Calculated properties

[PBEsol] rhombohedral TlBiSeTe (R3m), Sb dopant on a Te site (Sb_Te), 1 of 7 replaced: lattice constant a = 4.366 Å, lattice constant c = 22.55 Å, mean distance from the doped site to its 6 nearest neighbours = 3.168 Å, change in volume per atom = -1.852 %
[PBE] rhombohedral AgCrSe2 (11-20) surface (R3m), 3.8-Å-thick slab: net magnetic moment = 0.75 μB per atom
[PET-OMAD-S (machine-learned potential)] zinc-blende GaP (F-43m), (110) surface, 9.7 Å film: surface energy = 0.88 J/m² [measured: surface energy 1.5 J/m² (single crystal, (110) face, indentation bend fracture)]
[PBE] low cristobalite (SiO2), (001) slab, 8.8-Å-thick slab: electron affinity = 3.75 eV [measured: SiO2 (amorphous): electron affinity 0.9 eV (300 K, approximate)]
[PBE] tetragonal Ba2SrTi3O9 (P4mm), neutral O vacancy defect (v_O) (site 6 of 6), 30-atom supercell (remark: doubtful: the moment doesn't fit the electron count, so bands are partly filled on this k-mesh): net spin moment of the cell = 1.397 μB, largest spin moment on one atom = 0.116 μB
[GFN1-xTB (tight binding)] tetragonal Ge (I41/amd), neutral lattice vacancy (v_Ge), +0.5% biaxial strain in the (001) plane, 32-atom supercell: density of states within about 0.4 eV of the Fermi level = 0.293 states/eV per atom
[RPBE] rutile VO2 (001) surface (P42/mnm), 4.3-Å-thick slab: net magnetic moment = 0.11 μB per atom
[SevenNet-l3i5+D3(BJ) (machine-learned potential)] orthorhombic HInO2 (Pmn21), neutral H vacancy defect (v_H), 32-atom cell, chemical potentials of the pure elements: formation energy = 3.00 eV
[LDA] WMoSe2Te2 (P-6m2), Cl substituting for Se, 1 in 8 (remark: doubtful: it includes the strain energy of another functional's geometry): substitution energy = 0.55 eV
[PET-OMat-S (machine-learned potential)] monoclinic Ga2AlAs2Sb (010) surface (Cm), 6.3-Å-thick slab: surface energy = 0.57 J/m²
[PBEsol] orthorhombic LiAlBr4 (100) surface (Cmmm), 4.2-Å-thick slab: surface energy = 0.79 J/m²
[PBE] orthorhombic TiSnS3Se (Ima2), neutral Sn vacancy defect (v_Sn), 24-atom supercell: density of states within about 0.4 eV of the Fermi level = 0.241 states/eV per atom
[PBE] monoclinic AlIn5As6 (010) surface (Cm), 6.4-Å-thick slab: electron affinity = 4.47 eV
[PET-MAD-S 1.6 (machine-learned potential)] hexagonal MoRu (11-20) surface (P-6m2), 8.2-Å-thick slab: surface energy = 2.84 J/m²
[LDA] hexagonal SiC (P-6m2), 2D slab, 4 layers thick (remark: doubtful): ionization potential = 5.45 eV [measured: SiC (cubic, F-43m): ionisation energy 7 eV (photoemission threshold)]
[PET-OMat-S (machine-learned potential)] monoclinic ordered ZnGe0.5Si0.5N2 (Pc): bulk modulus = 176 GPa
[PBE0] BaPb3Ti4O12 (I4mm): theoretical band gap = 3.96 eV
[r2SCAN+rVV10] monoclinic IrPtNi2Si4 (Pm) (remark: doubtful: it includes the strain energy of another functional's geometry): formation energy = -0.62 eV per atom
[PBE+D3(BJ)] trigonal ordered In0.5Ga0.5S0.25Se0.75 (P3m1), P dopant on a S site (P_S), 1 of 4 replaced: substitution energy = 1.51 eV
[PET-MAD-S 1.6 (machine-learned potential)] TaTi2Se6 (C2/m) (remark: doubtful: it includes the strain energy of another functional's geometry): formation energy = -1.18 eV per atom
[PBEsol] ScSb3Te6, sheet: ionization potential = 5.12 eV
[PBEsol] ScN, slab model of the (110) surface, thickness ~10 Å, Zr replacing the outermost Sc atoms: density of states within about 0.2 eV of the Fermi level = 0.389 states/eV per atom
[LDA] monoclinic AlSe (C2/m), 2D slab, 1L nanosheet: theoretical band gap = 1.48 eV
[rSCAN] monoclinic Te2S (C2) (remark: doubtful: it includes the strain energy of another functional's geometry): formation energy = 0.06 eV per atom
[SevenNet-l3i5 (machine-learned potential)] monoclinic ordered In2Sn0.5Ge0.5SiO7 (Cm): shear modulus (Hill average) = 45.27 GPa, Young's modulus (Hill average) = 119.7 GPa, highest zone-centre vibration of the computed cell = 1030 cm⁻¹, energy of mixing from In2GeSiO7 and In2SnSiO7 in the Cm structure = 8.985 meV/atom, Poisson's ratio (Hill average) = 0.322, longitudinal speed of sound in a polycrystal = 5.720 km/s
[HSE06@PBE] wurtzite AlSb: theoretical smallest direct gap = 1.496 eV [measured: AlSb (zincblende, F-43m): smallest direct gap 2.3 eV (295 K, critical point E0, electroreflectance)]
[PBE] PbSrHf2O6 (P4/mmm): volume = 14.4 Å³ per atom
[PBEsol] orthorhombic Nb2CuAl (Pmmm), neutral Nb-on-Al antisite (Nb_Al), 32-atom cell, chemical potentials of the pure elements: formation energy = 1.13 eV
[r2SCAN+rVV10] tetragonal LaPd2Sb2 (P4/nmm), neutral Sb vacancy defect (v_Sb) (4-fold site), 30-atom supercell: density of states within about 0.4 eV of the Fermi level = 0.429 states/eV per atom
[PBEsol] wurtzite CdSe (11-20) surface, 8.6-Å-thick slab: mean distance to the nearest neighbour = 2.587 Å, distance between the film's outermost nuclei = 6.861 Å, shortest distance between two atoms = 2.566 Å
[PBE] W2MoS6, neutral W vacancy (site 1 of 2) in a sheet, 27-atom cell (remark: doubtful: the moment doesn't fit the electron count, so bands are partly filled on this k-mesh): theoretical widest gap near the Fermi level = 0.554 eV, theoretical gap between filled and empty levels = 0.000 eV
[r2SCAN+rVV10] orthorhombic YScInN3 (010) surface (Imm2), 4.7-Å-thick slab (remark: doubtful: it includes the strain energy of another functional's geometry): surface energy = 1.22 J/m²